First-principles data

Q: What does r2SCAN meta-GGA give for CuTiSi₂ (space group #129)?
A: The formation energy from the elements is -0.44 eV atom⁻¹.